DFT results

Formula; Symmetry; System; Method; Near-Fermi-level density of states (DOS, window half-width ≈ 0.4 eV) [states/eV per atom]
hexagonal ZrMoN2; P-6m2; B_N defect, 1 in 18; r²SCAN+D3(BJ); 0.457
Si2GeC; P-4m2; -; r2SCAN; 0.141
hexagonal Hf3CN2; P6_322; Se_N defect (site 1 of 2), 8.33% Se; LAK; 0.231
tetragonal NbSiAs; P4/nmm; Ge_Si defect, 1 in 8; PBE; 0.254
monoclinic WTiO4; P2_1/c; -; PBEsol; 0.529
orthorhombic TiVSiGe; Pmm2; In_Si defect, 25% In; PBE; 0.788
orthorhombic Hf2ZrNbO8; C222; -; WC; 0.319
orthorhombic W2MoCrC4; Pmm2; -; SCAN; 0.222